First-principles data

PBEsol gives Ta2O5 (Pbam) an average electron effective mass of 0.69 m_0.